{"formula": "V_OH defect (one H inside an O vacancy) in amorphous InGaZnO4", "case": "Fermi level at E_c, μ referenced to ½E[O2] and ½E[H2]", "xc": "DD-PBE0", "remark": "a learned potential made the glass; not checked against measurements; some of its traps are shallow in r2SCAN, and may ionise in a larger cell", "standard deviation over sites of the formation energy (charge -1) [eV]": 0.46}